First-principles data

rhombohedral Sc₂InGaO₆ (space group R3, rhombohedral) | DFT-PBEsol | polycrystalline transverse sound velocity 3.774 km s⁻¹ | Debye temperature (elastic) 560.4 K
HfTiNb2Ge8 (space group C222) | PET-OMat-S (machine-learned potential) | polycrystalline transverse sound velocity 3.178 km s⁻¹ | Debye temperature (elastic) 409.5 K
rhombohedral Co₂CrFe₃O₈ (space group R3̄m, rhombohedral) | SevenNet-0 (machine-learned potential) (remark: not the ground state) | polycrystalline transverse sound velocity 3.082 km s⁻¹ | Debye temperature (elastic) 461.1 K
monoclinic Mn₃VAl₂B₄ (space group Cm, monoclinic) | MACE-MPA-0 (machine-learned potential) | polycrystalline transverse sound velocity 5.048 km s⁻¹ | Debye temperature (elastic) 791.2 K
rhombohedral YScGa₂O₆ (space group R3, rhombohedral) | DFT-r2SCAN | polycrystalline transverse sound velocity 3.777 km s⁻¹ | Debye temperature (elastic) 561.9 K
BIn3Sb2As2 (space group Amm2) | PET-OMAD-S (machine-learned potential) | polycrystalline transverse sound velocity 1.950 km s⁻¹ | Debye temperature (elastic) 217.3 K
GaAl3PSb3 (space group Pm) | PET-OMAD-S (machine-learned potential) | polycrystalline transverse sound velocity 2.584 km s⁻¹ | Debye temperature (elastic) 287.6 K
NaLi2Sc3N3Cl3 (space group Cm) | DFT-PBEsol | polycrystalline transverse sound velocity 3.471 km s⁻¹ | Debye temperature (elastic) 469.3 K
rhombohedral K₂RbAu₃Sb₂ (space group R3m, rhombohedral) | PET-MAD-S 1.6 (machine-learned potential) | polycrystalline transverse sound velocity 1.096 km s⁻¹ | Debye temperature (elastic) 115.9 K
monoclinic Sc₃InGa₂N₆ (space group C2/m, monoclinic) | PET-OMAD-S (machine-learned potential) | polycrystalline transverse sound velocity 4.016 km s⁻¹ | Debye temperature (elastic) 602.2 K
rhombohedral In₄AlP₃As₂ (space group R3m, rhombohedral) | DFT (LDA) | polycrystalline transverse sound velocity 2.613 km s⁻¹ | Debye temperature (elastic) 297.6 K
monoclinic Cd₂AsP₃ (space group C2, monoclinic) | DFT-PBEsol | polycrystalline transverse sound velocity 2.313 km s⁻¹ | Debye temperature (elastic) 272.5 K